Simulation summary

* hexagonal ZrB2 (space group P6/mmm), solute Cd atoms, rich limits from the elemental reference phases or the onset of spontaneous vacancy formation, neglecting secondary compound phases: optB86b-vdW on r2SCAN geometries (remark: the same calculation in r2SCAN missed its lab check; may not be converged with the cell's size; this route is in doubt) Q (V_Zr mechanism, equilibrium, Zr-rich, from the most stable site) 11.31 eV, equilibrium activation energy for diffusion by the Zr vacancy mechanism, relative to its most stable site (B-rich limit) 7.27 eV